crystal & symmetry & case & method & energy of substitution [eV] \\
\hline
tetragonal yttrium palladium arsenide (YPdAs) & P4/nmm & antimony-on-arsenic substitution, substitution level 1/8 & DFT-PBEsol & 0.53 \\
Ta4W5Mo & P4/mmm & Zr substituting for Ta (site 1 of 2), 1 in 16 & DFT-PBEsol & 0.82 \\